r2SCAN predicts that ReP₄ (space group Pbca) has a valence-band separation Ev1 − Ev2 of 0.15 eV.

r2SCAN gives MgCu₈In₃ (space group R3m) a density of states at the Fermi energy of 0.33 per eV per atom.